Simulation summary

* tetragonal Tl2BaSnTe4 [#121]: r2SCAN + spin-orbit coupling valence-band spin splitting 2 meV, k-linear spin-splitting coefficient of the valence band 0.12 eV Å, SOC-induced conduction-band spin splitting 78 meV
* MnCoNiSi [F-43m]: DFT (r2SCAN) ε′(633 nm) 14, optical dielectric constant (imaginary part, 633 nm) 11